DFT results

According to PBEsol, Ga substituting for Cd in SrCd2PAs (space group P4mm) (1 in 12) has a substitutional energy of 0.40 eV.
At the PBEsol level, the F_N defect in Ti4C3N (space group Pm-3m) (1-in-4 replacement) shows a substitutional energy of -0.88 eV.
At the r²SCAN+rVV10 level, the Cr_Mo defect in MoVSe4 (molybdenum vanadium selenide) (space group P-6m2) (1-in-4 replacement) (remark: doubtful: it includes the strain energy of another functional's geometry) shows a substitutional energy of 1.17 eV.
According to PBEsol, the Zr_Ti defect in Ti-W-Al compound Ti2WAl9 (space group P4/mmm) (1-in-4 replacement) has a substitutional energy of -0.35 eV.